Calculations on the etch step (*O)2Si(OH)2 + HF(g) + HF(g) → (*O)SiF(OH)2 + *OH + HF(g) (HF breaking the Si-O back bond, with a second HF as the proton's relay) on amorphous SiO2 with an OH coverage of 4.1 nm⁻² (at a site where one Si atom starts bonded to O at 1.60, O at 1.63, O at 1.64, O at 1.64 Å, 1.45 nm² cell) with ωB97M-V//r²SCAN+rVV10 with a CCSD(T) cluster correction (remark: not checked against measurements; one patch of a glass that a learned potential made; one site of one small amorphous model; the surface is metastable, as it has a lower form) yield a total binding energy of the two co-adsorbed molecules before reaction (negative if bound) of -1.32 eV, a ΔE_rxn (separated reactants → separated products) of -0.39 eV and a ΔE from separated reactants to adsorbed products, prior to desorption of -0.65 eV.